DFT results

When a substitutional chromium impurity at the hafnium site in monoclinic hafnium(IV) oxide in P2_1/c (charge +2, spin 1, about C1 symmetry, nucleus: Cr with 6 O at 1.65 to 2.18 Å, part of the defect and with the most spin) is calculated with r2SCAN on HSE06 geometries (remark: not checked against measurements; a lower, rearranged state exists; the sign means little, as η is near 1), the chromium-53 nuclear quadrupole coupling constant (NQCC) is 11.9 MHz. We ran DD-PBE0 on HSE06 geometries on a substitutional chromium atom in diamond cubic elemental silicon in Fd-3m (charge -1, spin 3/2, about C3v symmetry, nucleus: Cr with 4 Si at 2.43 Å, part of the defect and with the most spin) (remark: not checked against measurements) and found that its chromium-53 nuclear quadrupole coupling constant (NQCC) is 30.6 MHz. When a substitutional chromium impurity at the indium site in bixbyite diindium trioxide in Ia-3 (charge +1, spin 1, on the In site with 6 O at a mean 2.19 Å, about C2 symmetry, nucleus: Cr with 6 O at 1.90 to 2.12 Å, part of the defect and with the most spin) is calculated with PBEsol on HSE06 geometries (remark: not checked against measurements), the chromium-53 nuclear quadrupole coupling constant (NQCC) is 21.9 MHz. We ran DD-PBE0 on HSE06 geometries on a substitutional chromium impurity at the silicon site in 4H-carborundum in P6_3mc (4H polytype, charge +1, spin 1/2, on the hexagonal site of Si, about C1 symmetry, nucleus: Cr with 4 C at 1.89 to 1.90 Å, part of the defect and with the most spin) (remark: not checked against measurements) and found that its chromium-53 nuclear quadrupole coupling constant (NQCC) is -22.8 MHz.